Within rev-vdW-DF2, the band of the O-C stretch of CH3 bonded to O (mixed with the Si-O stretch of O bonded to C and Si; the higher in wavenumber of 2 such; one mode per cell) at the reacting site after the step O-H* + SiPh(OMe)3 → O-SiPh(OMe)2* + MeOH on amorphous SiO2 slab bearing 4.1 OH per square nanometer of surface (cell area 1.5 nm²) (remark: not checked against measurements; one small patch, and a learned potential made the glass; the product may have lower forms) is found to have an infrared intensity (per cell, field normal to the surface) of 67 km/mol.